Simulation summary

Task: estimate the a learned potential result for SiLaON glass (34 at.% Si, 1.8 at.% La, 51.4 at.% O and 12.8 at.% N).
Answer: volumetric mass density 2.652 g/cc, number density 72.44 atoms/nm³ and mean coordination of the cations 4.122

Q: What does r2SCAN+rVV10 give for Si2C3 glass (2.252 g/cm3) (remark: a learned potential made the glass)?
A: The Young's modulus E is 187 GPa, the mean bond length is 1.850 Å, the energy of formation ΔE_f is 0.460 eV atom⁻¹ and the hydrostatic pressure is -7.1 GPa.

Q: What does r2SCAN give for Ge-Se-Te glass (28 at.% Se and 23 at.% Te, balance Ge) (remark: a learned potential made the glass)?
A: The low-frequency dielectric constant is 25.1.

Q: What does HSE06 give for silicon magnesium tantalum oxide glass (Mg/(Si+Mg+Ta) = 0.38, Ta/(Si+Mg+Ta) = 0.2) (remark: a learned potential made the glass)?
A: The calculated band gap (tail states included) is 5.33 eV.

Task: estimate the r2SCAN with HSE06's shift result for amorphous Si57Ca43 oxynitride with 54% N (remark: a learned potential made the glass).
Answer: calculated Tauc optical gap 4.55 eV and n(633 nm) 1.884

Task: estimate the r2SCAN+rVV10 result for aluminum titanium tantalum oxide glass (Al0.82Ti0.13Ta0.05O1.615) (remark: a learned potential made the glass).
Answer: volumetric mass density 3.710 g/cc, Young's modulus E 156 GPa, average cation coordination 4.85, mean bond length 1.844 Å and energy of formation ΔE_f -3.22 eV atom⁻¹

Task: estimate the r2SCAN+rVV10 result for silicon zirconium aluminum oxide glass (Zr/(Si+Zr+Al) = 0.4, Al/(Si+Zr+Al) = 0.06) (remark: a learned potential made the glass).
Answer: volumetric mass density 3.528 g/cc, Young's modulus E 86.8 GPa, average cation coordination 4.83, mean bond length 1.878 Å and energy of formation ΔE_f -3.22 eV atom⁻¹

Q: What does r2SCAN give for silicon phosphorus yttrium oxide glass (P/(Si+P+Y) = 0.18, Y/(Si+P+Y) = 0.11) (remark: a learned potential made the glass)?
A: The low-frequency dielectric constant is 5.10.

Task: estimate the r2SCAN with HSE06's shift result for Te-Se-Ge-Ag glass (23 at.% Se, 22 at.% Ge and 6 at.% Ag, balance Te) (remark: a learned potential made the glass; this method failed a lab check: Tauc gap, between like materials).
Answer: calculated Tauc optical gap 0.608 eV

Task: estimate the r2SCAN with HSE06's shift result for yttrium hafnium aluminum oxide glass (Hf/(Y+Hf+Al) = 0.31, Al/(Y+Hf+Al) = 0.3) (remark: a learned potential made the glass).
Answer: calculated Tauc optical gap 5.70 eV and n(633 nm) 1.938

Task: estimate the r2SCAN with HSE06's shift result for silicon boron oxide glass (B/(Si+B) = 0.25) (remark: a learned potential made the glass).
Answer: calculated Tauc optical gap 8.29 eV and n(633 nm) 1.458

Q: What does r2SCAN give for amorphous Si34Hf29Al22La15 oxynitride with 46% N (remark: a learned potential made the glass)?
A: The low-frequency dielectric constant is 15.2.

Q: What does r2SCAN with HSE06's shift give for silicon boron calcium oxide glass (B/(Si+B+Ca) = 0.29, Ca/(Si+B+Ca) = 0.05) (remark: a learned potential made the glass)?
A: The calculated Tauc optical gap is 7.60 eV and the n(633 nm) is 1.460.

Q: What does r2SCAN with HSE06's shift give for yttrium tantalum titanium oxide glass (Ta/(Y+Ta+Ti) = 0.33, Ti/(Y+Ta+Ti) = 0.07) (remark: a learned potential made the glass)?
A: The calculated Tauc optical gap is 4.81 eV and the n(633 nm) is 2.054.

Task: estimate the r2SCAN with HSE06's shift result for aluminum hafnium yttrium oxide glass (Hf/(Al+Hf+Y) = 0.27, Y/(Al+Hf+Y) = 0.06) (remark: a learned potential made the glass).
Answer: calculated Tauc optical gap 5.94 eV and n(633 nm) 1.838

Q: What does r2SCAN+rVV10 give for amorphous Ge5Te57Se38 (remark: a learned potential made the glass)?
A: The volumetric mass density is 5.204 g/cc, the Young's modulus E is 17.7 GPa, the CN_avg is 2.29, the mean bond length is 2.635 Å and the energy of formation ΔE_f is 0.0633 eV atom⁻¹.

Task: estimate the r2SCAN+rVV10 result for silicon potassium oxide glass (K/(Si+K) = 0.29) (remark: a learned potential made the glass).
Answer: volumetric mass density 2.242 g/cc, Young's modulus E 39.8 GPa, average cation coordination 4.72, mean bond length 2.132 Å and energy of formation ΔE_f -2.84 eV atom⁻¹

Q: What does r2SCAN+rVV10 give for hafnium zirconium lanthanum scandium oxide glass (Zr/(Hf+Zr+La+Sc) = 0.31, La/(Hf+Zr+La+Sc) = 0.18, Sc/(Hf+Zr+La+Sc) = 0.1) (remark: a learned potential made the glass)?
A: The volumetric mass density is 7.142 g/cc, the Young's modulus E is 136 GPa, the average cation coordination is 6.54, the mean bond length is 2.204 Å and the energy of formation ΔE_f is -3.74 eV atom⁻¹.

Q: What does r2SCAN with HSE06's shift give for hafnium zinc oxide glass (Zn/(Hf+Zn) = 0.4) (remark: a learned potential made the glass)?
A: The calculated Tauc optical gap is 4.68 eV and the n(633 nm) is 2.052.

Q: What does r2SCAN with HSE06's shift give for Se-Si glass (33 at.% Si, balance Se) (remark: a learned potential made the glass)?
A: The n(1550 nm) is 2.096.

Task: estimate the r2SCAN with HSE06's shift result for Se-Ge-Te glass (34 at.% Ge and 23 at.% Te, balance Se) (remark: a learned potential made the glass).
Answer: n(1550 nm) 2.994

Q: What does r2SCAN+rVV10 give for amorphous Zr82Ti18 oxide (remark: a learned potential made the glass)?
A: The volumetric mass density is 5.216 g/cc, the Young's modulus E is 128 GPa, the average cation coordination is 6.43, the mean bond length is 2.102 Å and the energy of formation ΔE_f is -3.60 eV atom⁻¹.

Q: What does r2SCAN give for titanium aluminum zirconium oxide glass (Al/(Ti+Al+Zr) = 0.37, Zr/(Ti+Al+Zr) = 0.2) (remark: a learned potential made the glass)?
A: The low-frequency dielectric constant is 20.1.

Task: estimate the r2SCAN with HSE06's shift result for hafnium zirconium aluminum oxide glass (Zr/(Hf+Zr+Al) = 0.32, Al/(Hf+Zr+Al) = 0.27) (remark: a learned potential made the glass).
Answer: calculated Tauc optical gap 5.33 eV and n(633 nm) 2.052